Calculated properties

Formula; System; Functional; Remark; Result
reaction Ru(EtCp)(dmpd)* → Ru(cyclo[C(CHCH3)CHCHCHCH])(dmpd)* + H* on Ru(0001) precovered with 7.5 NH per nm²; 1.59 nm² cell, dmpd: 2,4-dimethylpentadienyl; r²SCAN+rVV10//rev-vdW-DF2; the same calculation in rev-vdW-DF2 missed its lab check on clean surfaces' barriers; energy barrier for the surface reaction from the adsorbed initial state 0.79 eV
the reaction BHF* → BF* + H* on Rh(211); -; RPBE//rev-vdW-DF2; the saddle is mainly another motion than the bond's breaking; energy barrier for the surface reaction from the adsorbed initial state 0.00 eV
MoOI3(ads) → MoOI2(ads) + I(ads) on Mo(110) at a Si precoverage of 14.3 nm⁻²; supercell area of 1.12 nm²; r²SCAN+rVV10//rev-vdW-DF2; the same calculation in rev-vdW-DF2 missed its lab check on clean surfaces' barriers; "energy barrier for the surface reaction from the adsorbed initial state 0.51 eV; difference in gas-referenced transition-state energy between the covered and clean surfaces (covered − clean) 4.26 eV"